Computed values

Formula, Symmetry, Case, Theory, Remark, Formation energy [eV per atom], experiment
Ga2In2As3Sb, P3m1, -, PET-OMat-S (machine-learned potential), -, -0.21, -
SrHSeBr, "P63mc, hexagonal", -, DFT-r2SCAN, -, -1.48, -
PtBi2SnO6, "R3, rhombohedral", -, DFT (LDA), -, -1.32, -
Mg2HfGeO6, "R3, rhombohedral", R3 order with 23% unlike pairs, DFT-PBEsol, -, -2.68, -
Eu2Ni3, "P-3m1, trigonal", -, DFT-PBEsol, -, -0.16, -
Ag2HgSiSSe3, "Cm, monoclinic", -, DFT-r2SCAN, -, -0.34, -
CaLa2CoO6, R-3, -, DFT (LDA), doubtful: it includes the strain energy of another functional's geometry, -3.00, -
Hf4GaSe8, "F-43m, cubic", -, DFT-HSE06, -, -1.30, -
Sn6CuTe2, P-62m, -, DFT-HSE06, -, 0.12, -
CdZn2O3, P3m1, -, DFT-r2SCAN, -, -1.45, -
GeSb2Te4, "I-4m2, tetragonal", -, DFT-HSE06, doubtful: it includes the strain energy of another functional's geometry, 0.01, "GeSb2Te4 (layered tetradymite-like, R-3m): formation enthalpy -79.14 kJ/mol (298 K, silver-saturated, extrapolated from 455-505 K, EMF of galvanic cells)"
ordered Cd0.6Hg0.4Se, "Imm2, orthorhombic", -, PET-OMAD-S (machine-learned potential), -, -0.42, -